compound & symmetry & case & method & ionization energy [eV] \\
\hline
(100) FeSbTe surface & P2$_{1}$/c & nonmagnetic calculation & r2SCAN & 4.89 \\